Computed values

Q: What does r²SCAN+D3(BJ)+SOC give for the point defect Sn_As in Ga4P2AsSb (Pm) (1 in 4) (remark: doubtful)?
A: The substitution energy is 1.52 eV.

Task: estimate the hybrid DFT (HSE06) result for the point defect Re_Si in zinc silicate-II (1 in 4) (remark: doubtful: it includes the strain energy of another functional's geometry).
Answer: substitution energy 7.80 eV

Task: estimate the DFT-PBEsol result for Cu substituting for Co in Co3NiAs3S5 (R3) (1 in 6).
Answer: substitution energy 1.25 eV

Q: What does PET-OMat-S (machine-learned potential) give for Ca substituting for Mn in Heusler MnCo2Si (Fm-3m) (1 in 8)?
A: The substitution energy is 2.06 eV.

Q: What does DFT-PBEsol give for the point defect Ba_Rb in RbCuO2 (C2/c) (1 in 8)?
A: The substitution energy is -2.50 eV.

Task: estimate the hybrid DFT (HSE06) result for Fe substituting for Cu in SrCu4Sn (F-43m) (1 in 16) (remark: doubtful: it includes the strain energy of another functional's geometry).
Answer: substitution energy 0.66 eV

Task: estimate the DFT (r2SCAN) result for Sn substituting for V in Sc3VO7 (C2221) (1 in 4).
Answer: substitution energy 4.90 eV

Q: What does MACE-MPA-0 (machine-learned potential) give for the point defect Bi_Te in SrAgTeF (P4/nmm) (1 in 8)?
A: The substitution energy is 1.40 eV.

Q: What does hybrid DFT (HSE06) give for the point defect Zr_W in sanmartinite (zinc tungstate) (1 in 8) (remark: doubtful: it includes the strain energy of another functional's geometry)?
A: The substitution energy is 2.17 eV.

Q: What does hybrid DFT (HSE06) give for the point defect Zr_La in LaYBi (I4/mmm) (1 in 10)?
A: The substitution energy is 0.73 eV.

Task: estimate the BEEF-vdW result for the point defect Zn_Ni in CaNi4Ga8 (C2/m) (1 in 8) (remark: doubtful: it includes the strain energy of another functional's geometry).
Answer: substitution energy 0.98 eV

Task: estimate the MACE-MPA-0 (machine-learned potential) result for Pt substituting for Sn in stannite Cu2HgSnSe4 (I-42m) (1 in 4).
Answer: substitution energy 1.28 eV

Q: What does DFT-PBEsol give for the point defect S_O (site 3 of 8) in Mg7ZnO8 (Cm) (1 in 32)?
A: The substitution energy is 3.01 eV.

Q: What does hybrid DFT (HSE06) give for the point defect Mn_Si in HfNi2Si2 (I4/mmm) (1 in 10) (remark: doubtful)?
A: The substitution energy is 2.53 eV.

Task: estimate the r²SCAN-L result for the point defect Co_Cu in Ta4CuGa (I422) (1 in 4) (remark: doubtful: it includes the strain energy of another functional's geometry).
Answer: substitution energy -0.49 eV

Q: What does PET-OMat-S (machine-learned potential) give for the point defect Mo_V in ZrNbV4 (F-43m) (1 in 16)?
A: The substitution energy is -0.42 eV.

Task: estimate the DFT (r2SCAN) result for P substituting for S (site 1 of 2) in HgZnS2 (Pna21) (1 in 16).
Answer: substitution energy 2.10 eV

Task: estimate the r²SCAN+rVV10 result for P substituting for O (site 2 of 4) in Ga2GeO5 (Pnnm) (1 in 20).
Answer: substitution energy 5.73 eV

Q: What does PET-OMat-S (machine-learned potential) give for the point defect Sc_Hf in Hf2V3Rh (R-3m) (1 in 8)?
A: The substitution energy is 0.56 eV.

Task: estimate the PET-OMAD-S (machine-learned potential) result for the point defect Ge_Sc (8-fold site) in Sc5Si3 (P6_3/mcm) (1 in 20).
Answer: substitution energy 1.40 eV

Q: What does DFT (r2SCAN) give for the point defect Li_Ag in Co2NiAg (I4/mmm) (1 in 9)?
A: The substitution energy is -0.57 eV.

Task: estimate the hybrid DFT (HSE06) result for the point defect Zn_Mn in BaSrMn2O5 (P4/mmm) (1 in 8) (remark: not the ground state; doubtful: it includes the strain energy of another functional's geometry).
Answer: substitution energy 1.67 eV

Task: estimate the DFT (LDA) result for the point defect Ag_Mg (5-fold site) in Mg5Si3 (I4/mcm) (1 in 40) (remark: doubtful: it includes the strain energy of another functional's geometry).
Answer: substitution energy 0.33 eV

Q: What does DFT-PBEsol give for Sb substituting for Sn in SnGe3 (I-42d) (1 in 8)?
A: The substitution energy is 0.52 eV.